Calculated properties

Formula; Space group; Theory; Lowest zone-center optical phonon frequency (negative if imaginary) [1/cm]
NiCu3; Fm-3m; GGA-PBEsol; 191.8